{"formula": "anti-K2NiF4-type Ca₄Sb₂O", "case": "-0.8% (001) biaxial strain", "xc": "DFT (PBEsol)", "m_h* (harmonic average over directions) [mₑ]": 0.238, "strain energy per atom [meV/atom]": 1.327, "half-trace of the in-plane stress tensor (compression negative) [GPa]": -1.004}
{"formula": "NbMoS₂Se₂", "sg": "P3m1, No. 156", "xc": "PBE+D3(BJ)", "crystallographic density D_x [g cm⁻³]": 5.935, "mean nearest-neighbor separation [Å]": 2.474, "a-axis length [Å]": 3.286, "unit-cell parameter c [Å]": 12.29, "⟨d⟩ from the Nb site to its 6 NNs [Å]": 2.513}
{"formula": "ordered Mg₀.₆Zn₀.₄O", "sg": "C2/m, No. 12", "xc": "DFT (PBEsol)", "d_min(O–first shell) [Å]": 2.089, "maximum first-shell bond length around oxygen [Å]": 2.137}
{"formula": "MnCoPtNi", "sg": "Imma, No. 74", "case": "-3% (001) biaxial strain", "xc": "WC", "magnetic moment per atom [μB/atom]": 1.10}
{"formula": "ordered Cd₂N₃I₀.₅Cl₀.₅", "sg": "C2, No. 5", "xc": "r2SCAN meta-GGA", "volume per atom [Å3/atom]": 14.7}
{"formula": "CrOCl", "case": "sheet", "xc": "revPBE", "IP [eV]": 5.59}
{"formula": "ordered Sn₀.₅Si₀.₁₂₅Ge₀.₃₇₅", "sg": "P3m1, No. 156", "case": "-1.5% (0001) biaxial strain", "xc": "r2SCAN meta-GGA", "strain energy per atom [meV/atom]": 5.724, "half-trace of the in-plane stress tensor (compression negative) [GPa]": -2.199}
{"formula": "layered perovskite Li₂SrTa₂O₇", "sg": "I4/mmm, No. 139", "case": "+1.2% (001) biaxial strain", "xc": "DFT (PBE)", "strain energy per atom [meV/atom]": 3.706, "half-trace of the in-plane stress tensor (compression negative) [GPa]": 4.023}
{"formula": "MoZrTiS6", "case": "sheet", "xc": "DFT (PBE)", "electronic DOS in a window of about ±0.2 eV centered on the Fermi energy [states/eV per atom]": 0.486, "spin polarization P close to the Fermi level [%]": 34.85, "highest spin moment of any atom [Bohr magnetons]": 1.083}
{"formula": "GaB4P5", "sg": "Cm", "xc": "GFN1-xTB (tight binding)", "computed electronic band gap [eV]": 1.17}
{"formula": "Cd₃Se₂Te", "sg": "P3m1, No. 156", "xc": "DFT (PBEsol)", "volume per atom [Å3/atom]": 30.2}
{"formula": "Ba₂PbTiO₆", "sg": "P4mm, No. 99", "xc": "DFT (PBE)", "formation energy per atom [eV atom⁻¹]": -2.38}
{"formula": "AlAs (aluminum arsenide)", "xc": "DFT-LDA", "relative permittivity ε_r (electronic contribution, averaged over directions)": 9.817, "directionally averaged long-wavelength refractive index": 3.133, "optical birefringence (extraordinary minus ordinary)": 0.000, "expt.": "electronic permittivity = 8.2 (zinc-blende), refractive index = 3.2 (zincblende, 298 K)"}
{"formula": "ordered Hf₀.₂₅Zr₀.₅Ti₀.₂₅Si", "sg": "Pmm2, No. 25", "xc": "DFT (PBEsol)", "volume per atom [Å3/atom]": 16.8}
{"formula": "H₂MnFeO₄", "sg": "Pmc2₁, No. 26", "case": "under an applied pressure of 2 GPa", "xc": "SevenNet-0 (machine-learned potential)", "volume per atom [Å3/atom]": 8.7}
{"formula": "PtCoSi₂", "sg": "Pmn2₁, No. 31", "xc": "PET-OMat-S (machine-learned potential)", "remark": "without LO-TO splitting", "highest Γ-point phonon frequency [cm⁻¹]": 468}
{"formula": "Sc₃BiO₆", "sg": "R3̄, No. 148", "case": "R3 chemical order, 12% hetero-pairs", "xc": "MACE-MPA-0 (machine-learned potential)", "G_Hill [GPa]": 52.72, "isotropic Young's modulus in the Voigt–Reuss–Hill (VRH) scheme [GPa]": 140.2, "highest phonon frequency at q = 0 for the cell used in the calculation [cm⁻¹]": 640.0, "total energy minus that of the R3 configuration in which 50% of pairs are unlike [meV/atom]": 12.44, "Voigt-Reuss-Hill Poisson ratio ν_VRH": 0.330, "isotropic aggregate V_P [km/s]": 6.105}
{"formula": "Mg₂ScV", "sg": "Pmmm, No. 47", "case": "magnetic ordering: ferromagnetic", "xc": "DFT (PBE)", "electronic DOS in a window of about ±0.4 eV centered on the Fermi energy [states/eV per atom]": 0.945, "spin polarization P close to the Fermi level [%]": 5.38, "highest spin moment of any atom [Bohr magnetons]": 2.375, "G_Hill [GPa]": 29.39, "isotropic Young's modulus in the Voigt–Reuss–Hill (VRH) scheme [GPa]": 75.09, "Voigt-Reuss-Hill Poisson ratio ν_VRH": 0.278}
{"formula": "Sb₂SSeI₂", "sg": "Pmn2₁, No. 31", "case": "-3% biaxial strain in (001), no Poisson relaxation", "xc": "PBE+D3(BJ)", "mean nearest-neighbor separation [Å]": 2.769, "d_min(I–first shell) [Å]": 3.119, "maximum first-shell bond length around iodine [Å]": 3.139}
{"formula": "MgTi₂O₄ spinel", "sg": "Fd3̄m, No. 227", "case": "-2.4% (001) biaxial strain", "xc": "PET-OMat-S (machine-learned potential)", "volume per atom [Å3/atom]": 10.9}
{"formula": "Hf₂ZrNbO₈", "sg": "Pmm2, No. 25", "xc": "DFT (PBEsol)", "crystallographic density D_x [g cm⁻³]": 8.599, "mean nearest-neighbor separation [Å]": 2.058, "a-axis length [Å]": 3.559, "lattice parameter b [Å]": 3.559, "unit-cell parameter c [Å]": 10.20, "⟨d⟩ from the Nb site to its 4 NNs [Å]": 2.040}
{"formula": "Li₂ScTaSe₄", "sg": "P2/m, No. 10", "xc": "PET-OMAD-S (machine-learned potential)", "lowest zone-center optical phonon frequency (negative if imaginary) [cm⁻¹]": 75.40}
{"formula": "AlGaNAs", "sg": "P6̄m2, No. 187", "xc": "PBE+D3(BJ)", "remark": "doubtful", "electronic DOS in a window of about ±0.2 eV centered on the Fermi energy [states/eV per atom]": 0.030}
{"formula": "ordered Li₃OCl₀.₅Br₀.₅", "sg": "P4/mmm, No. 123", "xc": "DFT (PBEsol)", "formation energy per atom [eV atom⁻¹]": -1.83}